Relaxed structures from a DFT study of interstitial H near the interface of Si3N4 on Si(111)

They can include metastable forms and reference structures, such as a clean host or a free molecule. Learned potentials proposed many of the starting structures, and made any amorphous part.

A periodic cell (H26N83Si172, charge +1), relaxed in r2SCAN:
281
Lattice="11.5491 0 0 0 13.3358 0 -0.9832 0.6514 26.3475" pbc="T T T"
Si 7.449 6.519 0.44
Si 1.636 3.393 0.48
Si 11.151 6.704 0.455
Si 3.669 6.961 0.516
Si 1.797 10.198 0.642
Si 11.231 0.323 0.73
Si 5.285 3.608 0.689
Si 5.701 10.225 0.705
Si 3.498 0.191 0.766
Si 9.325 10.253 0.913
Si 9.342 3.391 0.998
Si 7.498 0.192 1.14
Si 1.695 5.723 1.075
Si 11.323 9.018 1.231
Si 7.484 8.864 1.378
Si 3.7 9.122 1.44
Si 5.463 5.77 1.509
Si 1.578 12.406 1.491
Si 5.473 12.418 1.543
Si 3.499 2.388 1.563
Si 7.259 2.483 1.6
Si 9.339 5.668 1.588
Si 11.329 2.433 1.708
Si 9.438 12.432 1.801
Si 1.97 5.863 3.506
Si 11.324 9.017 3.693
Si 7.451 8.982 3.782
Si 3.67 9.088 3.8
Si 3.547 2.379 3.903
Si 7.37 2.414 3.936
Si 9.26 5.744 3.921
Si 5.511 5.764 3.873
Si 1.626 12.394 3.86
Si 5.488 12.418 3.882
Si 11.273 2.292 4.013
H 0.618 5.173 4.019
Si 9.412 12.361 4.079
Si 1.717 7.974 4.539
Si 3.604 4.599 4.647
Si 9.402 7.967 4.635
Si 7.407 11.238 4.607
Si 3.576 11.293 4.615
Si 5.474 1.287 4.719
Si 7.372 4.611 4.73
Si 5.53 7.961 4.682
Si 11.331 11.204 4.691
Si 1.67 1.248 4.764
Si 9.286 1.264 4.763
Si 10.971 4.437 4.823
Si 1.698 7.905 6.936
Si 3.575 4.608 7.036
Si 9.367 7.945 6.995
Si 5.514 7.958 7.034
Si -0.239 11.263 7.028
Si 3.589 11.272 6.959
Si 7.404 11.272 6.981
Si 1.671 1.258 7.105
Si 5.504 1.285 7.066
Si 9.325 1.269 7.11
Si 7.42 4.618 7.072
Si 11.261 4.595 7.128
Si 1.686 10.142 7.723
Si 9.345 10.177 7.723
Si -0.244 6.843 7.768
Si 3.604 6.813 7.813
Si 7.428 6.842 7.805
Si 5.492 10.184 7.81
Si 3.606 13.463 7.812
Si 1.654 3.493 7.867
Si 5.513 3.505 7.876
Si 9.31 3.474 7.909
Si -0.272 13.503 7.853
Si 7.391 13.48 7.881
Si 1.688 10.172 10.046
Si 9.346 10.175 10.044
Si -0.233 6.817 10.117
Si 3.628 13.456 10.144
Si 1.642 3.514 10.242
Si 3.625 6.782 10.181
Si 7.412 6.827 10.152
Si 5.492 10.184 10.172
Si -0.262 13.543 10.223
Si 5.559 3.507 10.262
Si 9.329 3.468 10.279
Si 7.392 13.477 10.274
Si -0.256 9.076 10.721
Si 3.604 2.351 10.841
Si 3.556 9.02 10.845
Si 7.442 9.062 10.847
Si 9.352 5.736 10.879
Si 1.688 12.388 10.882
Si 9.365 12.361 10.893
Si 1.681 5.752 11.018
Si -0.285 2.433 11.129
Si 5.545 5.72 11.119
Si 5.468 12.354 11.129
Si 7.429 2.338 11.186
Si -0.276 9.079 13.007
Si 3.602 2.347 13.135
Si 9.355 5.807 13.197
Si 3.477 9.045 13.156
Si 7.398 9.08 13.164
Si 9.379 12.342 13.214
Si 1.67 12.449 13.217
Si 1.777 5.805 13.405
Si -0.298 2.572 13.561
Si 5.593 5.733 13.563
Si 5.401 12.315 13.567
Si 7.464 2.304 13.658
Si 9.364 8.049 13.879
Si -0.2 11.252 13.89
Si 1.661 1.362 14.033
Si 5.434 8.088 14.006
Si 7.45 11.243 14.033
Si 3.641 4.476 14.088
Si 1.53 8.062 14.079
Si -0.251 5.037 14.204
Si 3.388 11.123 14.177
Si 9.535 1.066 14.296
Si 5.312 1.21 14.344
Si 7.634 4.658 14.345
H 7.639 11.034 15.501
N 9.681 8.226 15.595
N 5.388 8.695 15.627
N 0.152 11.223 15.627
N 1.947 1.448 15.741
N 3.525 3.874 15.69
H 7.09 2.15 15.791
N -0.542 5.874 15.817
N 1.04 8.431 15.799
N 3.002 10.456 15.816
N 9.853 13.585 15.852
N 8.091 4.817 16.039
H 9.364 9.115 15.973
N 4.772 1.229 16.072
H 6.14 8.348 16.221
Si 3.334 2.238 16.317
Si -0.422 7.618 16.315
Si 1.332 10.108 16.325
H 1.53 0.769 16.384
Si 9.721 5.01 16.635
Si 4.306 9.574 16.628
H -0.3 3.173 16.654
Si -0.578 12.4 16.658
N 7.153 2.253 16.803
N 10.273 3.384 16.831
Si 8.769 13.36 17.191
Si 7.101 3.945 17.262
Si 4.023 4.396 17.275
N 7.048 13.013 17.26
Si 5.946 1.152 17.373
N 5.628 4.623 17.505
H 3.228 7.632 17.508
H 8.19 7.848 17.536
H 3.523 12.438 17.574
H 1.988 5.425 17.67
N 5.226 10.575 17.671
N 9.676 11.907 17.66
N 0.655 13.06 17.73
N 3.661 8.509 17.792
N 3.253 2.874 17.893
N 2.93 5.53 18.033
N 10.845 8.156 18.047
N 1 10.405 18.023
Si 6.619 11.505 18.031
H 0.315 0.561 18.198
N 9.593 5.802 18.162
Si 9.646 2.716 18.268
N 9.391 1.042 18.424
Si 9.283 7.427 18.402
N 7.858 10.362 18.527
N 3.227 12.165 18.507
N 8.174 3.611 18.637
Si 1.562 11.942 18.709
H 10.149 5.388 18.902
N 5.138 1.435 19.015
Si 0.093 9.34 19.037
H 0.17 3.511 19.13
Si 9.253 11.214 19.134
Si 4.461 11.159 19.17
Si 4.444 8.377 19.297
N -0.588 2.9 19.409
N 6.137 8.118 19.366
H 7.345 1.073 19.545
Si 3.763 2.551 19.451
N 5.895 12.069 19.478
Si 3.08 5.573 19.742
Si 7.353 9.257 19.677
Si 8.707 0.668 19.938
H 1.645 1.704 19.916
N 8.485 7.777 19.995
N 10.352 10.158 20.006
N 3.717 7.119 20.144
Si 7.797 4.183 20.168
Si 5.593 13.586 20.167
N 4.065 4.155 20.272
N 6.609 5.416 20.282
N 4.137 9.816 20.259
N 8.607 12.33 20.311
N 1.19 9.001 20.352
N 1.514 11.97 20.443
N 2.441 1.969 20.491
N 1.526 6.107 20.529
Si 6.835 7.015 20.464
Si 2.209 7.687 20.819
H 9.092 7.877 20.817
N 9.292 4.523 20.932
Si 10.388 3.162 20.98
N 9.187 1.819 21.15
N 6.782 3.241 21.229
Si 5.511 4.411 21.214
N 7.212 9.938 21.216
N 4.381 12.963 21.267
Si 1.372 10.49 21.368
N 6.582 0.657 21.567
Si 2.778 12.513 21.617
Si 7.754 11.554 21.711
N 0.341 3.912 21.783
Si 10.222 10.106 21.781
Si 0.673 5.574 21.901
Si 7.623 1.964 21.964
Si 3.781 9.652 22.026
N 6.535 7.358 22.139
Si 2.075 1.954 22.202
N 2.752 10.936 22.336
N 2.741 8.261 22.363
Si 9.436 5.04 22.52
N -0.83 6.209 22.523
Si 6.612 8.978 22.545
N 0.159 10.439 22.516
N 9.132 11.172 22.603
Si 5.5 13.142 22.569
N 9.62 8.7 22.761
N 2.428 13.673 22.771
N 5.191 4.991 22.863
N 6.544 11.897 23.008
H 2.621 5.494 23.093
N 5.087 9.553 23.066
N 0.599 1.915 23.188
N 3.335 2.694 23.244
N 8.06 5.511 23.314
N 1.7 5.888 23.284
N 9.959 3.632 23.423
Si 6.46 6.117 23.377
Si 0.104 3.522 23.484
Si 10.497 7.481 23.646
N 7.82 1.915 23.664
Si 1.991 7.554 23.757
Si 8.916 9.927 23.791
Si 3.307 1.076 24.022
Si 4.394 3.856 23.99
N 4.972 13.913 24.013
N 0.441 8.212 24.139
N 7.298 9.536 24.085
Si 5.956 10.66 24.067
Si 0.208 9.953 24.171
Si 6.364 1.537 24.554
Si 9.126 2.678 24.585
Si 0.593 1.704 24.893
N 5.607 2.996 24.871
H 3.94 8.034 24.9
N 10.188 10.181 24.908
Si 8.359 5.705 24.992
H 2.048 11.206 24.954
N 6.738 6.456 25.149
N 9.689 6.878 25.13
N 3.011 7.691 25.133
N 0.648 3.485 25.161
H 6.296 3.675 25.194
H 4.952 12.267 25.206
H 3.352 5.563 25.307
N 1.152 10.845 25.258
H 10.152 11.126 25.276
N 2.169 0.991 25.381
N 10.355 1.473 25.354
N 3.869 4.695 25.382
N 5.069 11.265 25.373
N 8.538 4.044 25.6
H 7.672 13.333 25.593
H 8.145 11.296 25.826
N 7.082 0.776 25.858

A periodic cell (H26N83Si172, charge +1), relaxed in r2SCAN:
281
Lattice="11.5491 0 0 0 13.3358 0 -0.9832 0.6514 26.3475" pbc="T T T"
Si 7.432 6.507 0.437
Si 1.616 3.353 0.46
Si 11.131 6.679 0.452
Si 3.628 6.922 0.56
Si 1.79 10.194 0.644
Si 11.22 0.305 0.721
Si 5.281 3.596 0.688
Si 5.69 10.21 0.709
Si 3.491 0.18 0.76
Si 9.314 10.243 0.916
Si 9.341 3.384 0.995
Si 7.493 0.183 1.139
Si 1.646 5.649 1.091
Si 11.319 9.011 1.217
Si 7.474 8.852 1.379
Si 3.678 9.104 1.448
Si 5.45 5.757 1.514
Si 1.572 12.401 1.491
Si 5.467 12.408 1.541
Si 3.494 2.377 1.56
Si 7.258 2.477 1.601
Si 9.319 5.665 1.586
Si 11.322 2.405 1.707
Si 9.433 12.421 1.801
Si 1.673 5.354 3.533
Si 11.271 9.091 3.692
H 1.747 6.91 3.842
Si 7.45 8.993 3.783
Si 3.699 9.137 3.808
Si 3.57 2.365 3.905
Si 7.388 2.448 3.937
Si 9.348 5.74 3.917
Si 5.518 5.769 3.872
Si 1.632 12.417 3.86
Si 5.509 12.438 3.88
Si 11.298 2.364 4.016
Si 9.41 12.415 4.08
Si 3.616 4.587 4.647
Si 9.395 7.967 4.635
Si 3.589 11.339 4.627
Si 7.422 11.254 4.609
Si 5.505 1.301 4.72
Si 7.42 4.65 4.719
Si 11.273 4.605 4.667
Si 5.532 7.966 4.691
Si 1.688 8.292 4.684
Si 11.322 11.264 4.7
Si 1.672 1.269 4.756
Si 9.314 1.32 4.756
Si -0.247 4.617 7.033
Si 3.585 4.608 7.035
Si 1.695 7.936 7.019
Si 5.525 7.974 7.04
Si 9.374 7.961 6.995
Si -0.239 11.291 7.038
Si 3.602 11.297 6.969
Si 7.414 11.293 6.982
Si 1.681 1.279 7.1
Si 5.516 1.302 7.067
Si 9.338 1.298 7.103
Si 7.444 4.634 7.061
Si 9.35 10.191 7.726
Si -0.252 6.836 7.772
Si 3.624 6.817 7.814
Si 7.438 6.853 7.806
Si 1.692 10.191 7.751
Si 5.503 10.202 7.813
Si 3.615 13.487 7.816
Si -0.265 0.195 7.856
Si 1.656 3.515 7.863
Si 5.536 3.525 7.871
Si 9.357 3.513 7.873
Si 7.407 13.502 7.878
Si 9.352 10.188 10.047
Si -0.231 6.824 10.12
Si 1.693 10.195 10.07
Si 3.636 13.471 10.147
Si 1.647 3.525 10.238
Si 3.63 6.791 10.183
Si 7.418 6.839 10.153
Si 5.5 10.198 10.175
Si -0.257 13.56 10.226
Si 5.571 3.519 10.257
Si 9.348 3.487 10.25
Si 7.401 13.491 10.272
Si -0.252 9.085 10.722
Si 3.613 2.367 10.839
Si 3.563 9.031 10.846
Si 9.355 5.745 10.881
Si 7.447 9.073 10.85
Si 1.694 12.41 10.892
Si 9.372 12.374 10.894
Si 1.685 5.76 11.018
Si -0.28 2.45 11.129
Si 5.553 5.73 11.119
Si 5.476 12.368 11.128
Si 7.447 2.356 11.174
Si -0.275 9.083 13.009
Si 3.604 2.354 13.133
Si 9.356 5.811 13.198
Si 3.479 9.048 13.158
Si 7.4 9.087 13.168
Si 9.382 12.348 13.216
Si 1.673 12.457 13.225
Si 1.778 5.809 13.405
Si -0.298 2.578 13.561
Si 5.596 5.737 13.563
Si 5.405 12.32 13.567
Si 7.47 2.311 13.651
Si 9.365 8.052 13.882
Si -0.198 11.255 13.891
Si 1.661 1.37 14.033
Si 5.436 8.091 14.006
Si 7.453 11.25 14.035
Si 3.643 4.481 14.09
Si 1.531 8.064 14.079
Si -0.251 5.039 14.205
Si 3.39 11.125 14.181
Si 9.537 1.071 14.299
Si 5.314 1.215 14.34
Si 7.636 4.661 14.345
H 7.64 11.039 15.504
N 9.683 8.228 15.598
N 5.386 8.688 15.63
N 0.153 11.222 15.629
N 1.944 1.455 15.742
N 3.525 3.877 15.691
H 7.09 2.147 15.789
N -0.542 5.872 15.819
N 1.04 8.43 15.8
N 3.003 10.453 15.818
N 9.852 13.582 15.853
N 8.091 4.814 16.04
H 9.366 9.117 15.978
N 4.771 1.23 16.068
H 6.135 8.336 16.225
Si 3.335 2.241 16.314
Si -0.422 7.616 16.317
Si 1.332 10.106 16.327
H 1.532 0.771 16.382
Si 9.721 5.006 16.636
Si 4.303 9.567 16.631
H -0.301 3.169 16.655
Si -0.578 12.397 16.66
N 7.151 2.249 16.801
N 10.272 3.38 16.831
Si 8.767 13.353 17.19
Si 7.1 3.941 17.26
Si 4.023 4.396 17.277
N 7.045 13.008 17.259
Si 5.943 1.148 17.37
N 5.628 4.623 17.506
H 3.222 7.627 17.512
H 8.19 7.841 17.535
H 3.521 12.431 17.579
H 1.987 5.422 17.672
N 5.223 10.567 17.675
N 9.674 11.901 17.66
N 0.654 13.055 17.733
N 3.657 8.503 17.795
N 3.254 2.872 17.892
N 2.928 5.527 18.037
N 10.845 8.151 18.049
N 0.998 10.398 18.026
Si 6.617 11.499 18.031
H 0.316 0.558 18.201
N 9.592 5.797 18.164
Si 9.642 2.709 18.267
N 9.386 1.036 18.424
Si 9.282 7.421 18.403
N 7.856 10.354 18.527
N 3.225 12.158 18.511
N 8.171 3.605 18.635
Si 1.56 11.935 18.712
H 10.144 5.38 18.906
N 5.135 1.427 19.012
Si 0.093 9.333 19.041
H 0.167 3.501 19.131
Si 9.251 11.208 19.134
Si 4.459 11.152 19.175
Si 4.439 8.37 19.301
Si 3.761 2.545 19.449
N -0.592 2.892 19.408
N 6.133 8.111 19.367
H 7.341 1.063 19.547
N 5.894 12.062 19.479
Si 3.076 5.567 19.746
Si 7.349 9.25 19.677
Si 8.704 0.66 19.937
H 1.647 1.687 19.912
N 8.482 7.77 19.995
N 10.35 10.152 20.008
Si 7.793 4.175 20.167
N 3.713 7.113 20.151
Si 5.59 13.578 20.166
N 4.06 4.148 20.272
N 6.606 5.409 20.283
N 4.133 9.808 20.265
N 8.605 12.322 20.311
N 1.188 8.993 20.358
N 1.51 11.961 20.446
N 2.44 1.96 20.487
N 1.523 6.099 20.535
Si 6.832 7.008 20.464
Si 2.205 7.678 20.83
H 9.087 7.87 20.817
N 9.287 4.514 20.931
Si 10.382 3.152 20.979
N 9.182 1.811 21.149
N 6.777 3.232 21.226
Si 5.506 4.403 21.213
N 7.209 9.931 21.217
N 4.378 12.951 21.265
Si 1.367 10.482 21.373
N 6.577 0.648 21.566
Si 2.776 12.501 21.617
Si 7.749 11.547 21.712
N 0.336 3.902 21.78
Si 10.217 10.101 21.783
Si 0.666 5.565 21.905
Si 7.617 1.956 21.962
Si 3.775 9.641 22.033
N 6.531 7.351 22.139
Si 2.071 1.941 22.196
N 2.747 10.927 22.341
N 2.735 8.25 22.378
Si 9.43 5.03 22.519
N -0.838 6.201 22.521
Si 6.608 8.971 22.546
N 0.153 10.432 22.52
N 9.127 11.167 22.606
Si 5.497 13.132 22.569
N 9.613 8.695 22.761
N 2.428 13.662 22.768
N 5.183 4.982 22.861
N 6.54 11.888 23.011
H 2.61 5.485 23.101
N 5.084 9.545 23.069
N 0.588 1.892 23.171
N 3.326 2.685 23.242
N 8.052 5.499 23.312
N 1.688 5.879 23.29
N 9.953 3.619 23.418
Si 6.453 6.107 23.375
Si 0.097 3.5 23.474
Si 10.487 7.472 23.645
N 7.813 1.906 23.662
Si 1.978 7.542 23.772
Si 8.91 9.92 23.793
Si 3.303 1.067 24.02
Si 4.386 3.849 23.989
N 4.968 13.904 24.012
N 0.428 8.204 24.145
N 7.293 9.528 24.087
Si 5.95 10.651 24.07
Si 0.201 9.945 24.175
Si 6.358 1.53 24.553
Si 9.119 2.667 24.581
Si 0.584 1.677 24.877
N 5.6 2.989 24.87
N 10.18 10.176 24.914
Si 8.349 5.695 24.99
H 3.915 7.979 24.958
H 2.043 11.194 24.956
N 0.644 3.455 25.144
N 6.728 6.445 25.146
N 9.676 6.871 25.123
H 6.288 3.668 25.194
N 2.971 7.667 25.17
H 4.942 12.255 25.21
N 10.347 1.453 25.345
H 3.335 5.548 25.311
N 1.147 10.836 25.261
H 10.143 11.126 25.269
N 2.162 0.972 25.374
N 3.862 4.686 25.382
N 5.06 11.254 25.377
N 8.535 4.034 25.597
H 7.675 13.334 25.591
H 8.135 11.296 25.831
N 7.078 0.772 25.857

A periodic cell (H26N83Si172, charge +1), relaxed in r2SCAN:
281
Lattice="11.5491 0 0 0 13.3358 0 -0.9832 0.6514 26.3475" pbc="T T T"
Si 7.449 6.498 0.445
Si 11.162 6.663 0.434
Si 1.626 3.375 0.451
Si 3.645 6.928 0.524
Si 11.224 0.313 0.724
Si 5.276 3.599 0.689
Si 1.796 10.176 0.652
Si 5.701 10.207 0.714
Si 3.489 0.18 0.764
Si 9.343 10.225 0.939
Si 9.34 3.381 0.992
Si 7.496 0.178 1.143
Si 1.688 5.668 1.054
Si 11.348 8.983 1.291
Si 7.493 8.851 1.39
Si 5.46 5.763 1.516
Si 3.702 9.099 1.451
Si 1.574 12.395 1.494
Si 5.47 12.41 1.546
Si 3.487 2.385 1.561
Si 7.258 2.474 1.602
Si 9.353 5.655 1.597
Si 11.334 2.421 1.706
Si 9.442 12.416 1.804
H 0.095 6.663 2.986
Si 1.346 5.872 3.479
Si 11.358 9.06 3.745
Si 7.475 8.991 3.787
Si 3.68 9.079 3.81
Si 3.495 2.439 3.897
Si 7.361 2.449 3.937
Si 9.323 5.718 3.933
Si 5.467 5.776 3.876
Si 1.627 12.404 3.862
Si 5.469 12.447 3.884
Si 11.279 2.361 4.016
Si 9.409 12.407 4.083
Si 1.747 7.987 4.587
Si 9.441 7.964 4.628
Si 3.576 11.298 4.62
Si 7.416 11.268 4.61
Si 5.46 1.34 4.72
Si 7.384 4.645 4.723
Si 11.268 4.585 4.687
Si 3.54 4.665 4.659
Si 5.559 7.977 4.684
Si 11.328 11.244 4.707
Si 1.656 1.26 4.751
Si 9.301 1.313 4.755
Si -0.258 4.612 7.039
Si 3.577 4.617 7.026
Si 1.711 7.923 6.959
Si 5.523 7.965 7.035
Si 9.384 7.952 6.987
Si -0.239 11.288 7.039
Si 3.592 11.284 6.96
Si 7.407 11.29 6.98
Si 1.67 1.279 7.095
Si 5.497 1.307 7.063
Si 9.327 1.295 7.1
Si 7.433 4.631 7.061
Si 1.692 10.165 7.734
Si 9.351 10.187 7.721
Si -0.228 6.838 7.765
Si 3.618 6.823 7.829
Si 7.444 6.855 7.805
Si 5.5 10.197 7.811
Si 3.606 13.48 7.811
Si 1.655 3.516 7.867
Si 5.535 3.525 7.879
Si 9.354 3.507 7.88
Si -0.269 13.525 7.859
Si 7.399 13.502 7.877
Si 9.348 10.184 10.04
Si -0.228 6.821 10.111
Si 1.69 10.187 10.052
Si 3.629 13.465 10.141
Si 1.645 3.523 10.238
Si 3.634 6.789 10.191
Si 7.419 6.833 10.151
Si 5.496 10.193 10.171
Si -0.262 13.56 10.226
Si 5.565 3.517 10.261
Si 9.34 3.482 10.253
Si 7.393 13.491 10.269
Si -0.251 9.082 10.721
Si 3.61 2.362 10.842
Si 3.561 9.032 10.85
Si 7.447 9.07 10.849
Si 9.361 5.745 10.881
Si 1.69 12.402 10.886
Si 9.369 12.371 10.892
Si 1.687 5.761 11.02
Si -0.279 2.449 11.134
Si 5.556 5.729 11.128
Si 5.473 12.365 11.127
Si 7.446 2.352 11.18
Si -0.278 9.083 13.006
Si 3.602 2.35 13.133
Si 9.355 5.808 13.198
Si 3.477 9.049 13.159
Si 7.398 9.083 13.165
Si 9.378 12.346 13.212
Si 1.67 12.453 13.218
Si 1.777 5.81 13.405
Si -0.3 2.579 13.563
Si 5.596 5.735 13.568
Si 5.401 12.318 13.564
Si 7.466 2.309 13.651
Si 9.367 8.051 13.882
Si -0.199 11.255 13.893
Si 1.662 1.365 14.035
Si 5.435 8.092 14.01
Si 7.452 11.247 14.033
Si 3.643 4.48 14.092
Si 1.53 8.067 14.083
Si -0.249 5.044 14.213
Si 3.389 11.126 14.182
Si 9.54 1.069 14.3
Si 5.314 1.215 14.343
Si 7.638 4.661 14.35
H 7.64 11.039 15.501
N 9.682 8.227 15.596
N 5.39 8.698 15.63
N 0.152 11.225 15.628
N 1.946 1.448 15.742
N 3.523 3.874 15.691
H 7.085 2.15 15.788
N -0.541 5.875 15.824
N 1.039 8.434 15.801
N 3.002 10.458 15.818
N 9.853 13.585 15.854
N 8.094 4.816 16.042
H 9.359 9.111 15.98
N 4.772 1.23 16.069
H 6.141 8.352 16.225
Si 3.334 2.238 16.317
Si -0.422 7.62 16.321
Si 1.332 10.11 16.328
H 1.527 0.771 16.387
Si 9.723 5.008 16.643
Si 4.304 9.573 16.632
H -0.298 3.172 16.662
Si -0.578 12.4 16.663
N 7.152 2.25 16.801
N 10.273 3.381 16.833
Si 8.766 13.356 17.191
Si 7.101 3.941 17.262
Si 4.021 4.394 17.277
N 7.045 13.009 17.258
Si 5.944 1.149 17.374
N 5.627 4.621 17.501
H 3.225 7.63 17.509
H 8.193 7.843 17.538
H 3.522 12.434 17.577
H 1.986 5.421 17.669
N 5.223 10.572 17.674
N 9.673 11.903 17.659
N 0.654 13.059 17.733
N 3.658 8.506 17.793
N 3.252 2.872 17.893
N 2.928 5.528 18.032
N 10.845 8.155 18.049
N 0.998 10.403 18.025
Si 6.618 11.502 18.033
H 0.315 0.561 18.203
N 9.594 5.799 18.169
Si 9.642 2.71 18.269
N 9.386 1.038 18.424
Si 9.284 7.424 18.408
N 7.856 10.357 18.527
N 3.226 12.162 18.51
N 8.171 3.606 18.636
Si 1.56 11.94 18.713
H 10.127 5.375 18.92
N 5.135 1.43 19.013
Si 0.092 9.338 19.041
H 0.163 3.508 19.134
Si 9.25 11.211 19.134
Si 4.46 11.156 19.175
Si 4.442 8.373 19.299
N -0.592 2.892 19.409
N 6.135 8.113 19.365
H 7.339 1.064 19.542
Si 3.76 2.545 19.451
N 5.895 12.066 19.479
Si 3.076 5.569 19.743
Si 7.35 9.252 19.678
Si 8.701 0.662 19.938
H 1.642 1.701 19.912
N 8.483 7.773 19.998
N 10.351 10.156 20.005
N 3.715 7.114 20.144
Si 7.792 4.177 20.168
Si 5.591 13.582 20.168
N 4.061 4.15 20.269
N 6.605 5.412 20.282
N 4.136 9.811 20.262
N 8.604 12.325 20.31
N 1.188 8.996 20.354
N 1.511 11.964 20.446
N 2.44 1.959 20.488
N 1.523 6.101 20.529
Si 6.832 7.01 20.465
Si 2.207 7.681 20.822
H 9.086 7.876 20.822
N 9.288 4.516 20.927
Si 10.382 3.154 20.981
N 9.18 1.813 21.149
N 6.776 3.235 21.226
Si 5.505 4.405 21.214
N 7.208 9.935 21.217
N 4.379 12.955 21.265
Si 1.369 10.484 21.373
N 6.577 0.651 21.567
Si 2.777 12.504 21.618
Si 7.75 11.549 21.713
N 0.338 3.904 21.777
Si 10.22 10.106 21.782
Si 0.668 5.567 21.9
Si 7.617 1.959 21.965
Si 3.779 9.644 22.03
N 6.529 7.354 22.139
Si 2.071 1.94 22.199
N 2.751 10.929 22.338
N 2.74 8.253 22.366
Si 9.429 5.033 22.516
N -0.837 6.202 22.514
Si 6.609 8.973 22.547
N 0.157 10.436 22.52
N 9.129 11.17 22.604
Si 5.497 13.135 22.571
N 9.616 8.698 22.751
N 2.429 13.662 22.772
N 5.181 4.984 22.861
N 6.541 11.892 23.011
H 2.616 5.486 23.086
N 5.085 9.548 23.07
N 0.588 1.894 23.17
N 3.328 2.685 23.242
N 8.048 5.498 23.307
N 1.695 5.88 23.28
N 9.953 3.62 23.412
Si 6.451 6.109 23.376
Si 0.098 3.503 23.471
Si 10.489 7.475 23.636
N 7.814 1.907 23.664
Si 1.985 7.544 23.759
Si 8.915 9.921 23.791
Si 3.303 1.068 24.023
Si 4.387 3.849 23.989
N 4.969 13.906 24.014
N 0.434 8.202 24.13
N 7.297 9.531 24.085
Si 5.955 10.654 24.071
Si 0.203 9.941 24.175
Si 6.359 1.532 24.556
Si 9.121 2.671 24.581
Si 0.584 1.685 24.879
N 5.602 2.991 24.869
H 3.932 8.009 24.916
N 10.185 10.162 24.908
Si 8.351 5.7 24.984
H 2.049 11.179 24.968
N 0.646 3.461 25.139
N 6.728 6.446 25.147
N 9.671 6.879 25.107
N 2.997 7.68 25.141
H 6.29 3.671 25.193
H 4.951 12.257 25.217
N 10.347 1.46 25.348
H 3.316 5.535 25.309
N 1.149 10.825 25.268
H 10.147 11.093 25.307
N 2.163 0.98 25.379
N 3.859 4.684 25.381
N 5.071 11.255 25.382
N 8.535 4.038 25.593
H 7.68 13.338 25.593
N 7.078 0.771 25.86
H 8.168 11.262 25.851
